compound  symmetry  system  experiment  method  remark  result
La2Pd2Ge  Immm  -  -  r2SCAN meta-GGA  -  dimensionless electron–phonon coupling λel-ph 0.265; electron mean free path at 300 K 8.236 nm
La2NiPtZn4  Amm2  -  -  r2SCAN meta-GGA  -  dimensionless electron–phonon coupling λel-ph 0.447; electron mean free path at 300 K 5.121 nm
CaMg  Pm-3m  -  -  DFT (PBEsol)  -  dimensionless electron–phonon coupling λel-ph 0.258; electron mean free path at 300 K 12.33 nm
AuMgPdPt  Pmmm  -  -  r2SCAN meta-GGA  -  dimensionless electron–phonon coupling λel-ph 0.251; electron mean free path at 300 K 17.00 nm
L12-ordered CuPt3  -  -  -  r2SCAN meta-GGA  -  dimensionless electron–phonon coupling λel-ph 0.332; electron mean free path at 300 K 10.51 nm
MgPtTiZn  F-43m  -  -  r2SCAN meta-GGA  -  dimensionless electron–phonon coupling λel-ph 0.475; electron mean free path at 300 K 8.728 nm
AuInScZn  F-43m  -  -  r2SCAN meta-GGA  doubtful: two programs disagree under PBEsol  dimensionless electron–phonon coupling λel-ph 0.414
GeSi3TiZr  C2  -  -  r2SCAN meta-GGA  -  dimensionless electron–phonon coupling λel-ph 0.375; electron mean free path at 300 K 9.747 nm
Cu3Ni  Cmmm  -  -  r2SCAN meta-GGA  -  dimensionless electron–phonon coupling λel-ph 0.095; electron mean free path at 300 K 30.65 nm
α-Ta  -  -  electron–phonon coupling constant 0.7 (empirical, from tunnelling and Tc data)  r2SCAN meta-GGA  -  dimensionless electron–phonon coupling λel-ph 1.015; electron mean free path at 300 K 3.362 nm
LaCuAl  Imm2  -  -  r2SCAN meta-GGA  -  dimensionless electron–phonon coupling λel-ph 0.477; electron mean free path at 300 K 3.414 nm
Hf2RuRh  Fm-3m  -  -  r2SCAN meta-GGA  -  dimensionless electron–phonon coupling λel-ph 0.572; electron mean free path at 300 K 4.797 nm
MgAg2  C2/c  -  -  DFT (PBEsol)  -  dimensionless electron–phonon coupling λel-ph 0.195; electron mean free path at 300 K 28.23 nm
B4ScTi  Immm  -  -  r2SCAN meta-GGA  -  dimensionless electron–phonon coupling λel-ph 0.236; electron mean free path at 300 K 17.93 nm
AuIn3Zr4  P4/mmm  -  -  DFT (PBEsol)  doubtful  dimensionless electron–phonon coupling λel-ph 0.404
NbMoSi4  C2/m  -  -  r2SCAN meta-GGA  -  dimensionless electron–phonon coupling λel-ph 0.272; electron mean free path at 300 K 10.54 nm
CuMo  P2_1/m  -  -  DFT (PBEsol)  -  dimensionless electron–phonon coupling λel-ph 0.336; electron mean free path at 300 K 8.351 nm
InRu2Zr  Fm-3m  -  -  DFT (PBEsol)  doubtful: two programs disagree under PBEsol  dimensionless electron–phonon coupling λel-ph 0.420
Ba2In3Sn  Cm  -  -  r2SCAN meta-GGA  -  dimensionless electron–phonon coupling λel-ph 0.574; electron mean free path at 300 K 3.584 nm
Nb3V  Fm-3m  using the TiNb3 cell parameters  -  r2SCAN meta-GGA  doubtful  dimensionless electron–phonon coupling λel-ph 2.094; electron mean free path at 300 K 1.361 nm
L21 CuRh2Sn  -  -  -  r2SCAN meta-GGA  -  dimensionless electron–phonon coupling λel-ph 0.104; electron mean free path at 300 K 33.69 nm
HfSi6TaTi  P2  -  -  r2SCAN meta-GGA  -  dimensionless electron–phonon coupling λel-ph 0.268; electron mean free path at 300 K 14.67 nm
Ge3SiTiW  Cm  -  -  r2SCAN meta-GGA  -  dimensionless electron–phonon coupling λel-ph 0.287; electron mean free path at 300 K 10.87 nm
PtCu3  Cmmm  on the lattice of PtPd3  -  r2SCAN meta-GGA  -  dimensionless electron–phonon coupling λel-ph 0.278; electron mean free path at 300 K 12.43 nm
Ir3Ru  Pm-3m  -  -  DFT (PBEsol)  -  dimensionless electron–phonon coupling λel-ph 0.428; electron mean free path at 300 K 8.110 nm
ZrTiSi2  Amm2  -  -  r2SCAN meta-GGA  -  dimensionless electron–phonon coupling λel-ph 0.162; electron mean free path at 300 K 15.80 nm
GeHf  Fm-3m  -  -  DFT (PBEsol)  doubtful: two programs disagree under PBEsol  dimensionless electron–phonon coupling λel-ph 0.242
AuCdSr2  Amm2  using the Sr2MgAu cell parameters  -  r2SCAN meta-GGA  -  dimensionless electron–phonon coupling λel-ph 0.480; electron mean free path at 300 K 7.159 nm
Ag3Zn  Pm-3m  -  -  DFT (PBEsol)  -  dimensionless electron–phonon coupling λel-ph 0.259; electron mean free path at 300 K 20.80 nm
CuIr2Y2  Immm  using the Y2Ir2Ag cell parameters  -  DFT (PBEsol)  -  dimensionless electron–phonon coupling λel-ph 0.486; electron mean free path at 300 K 5.848 nm
AuGa2InLa  Imm2  -  -  r2SCAN meta-GGA  -  dimensionless electron–phonon coupling λel-ph 0.358; electron mean free path at 300 K 10.22 nm
fcc Ca  -  -  -  r2SCAN meta-GGA  -  dimensionless electron–phonon coupling λel-ph 0.129; electron mean free path at 300 K 22.68 nm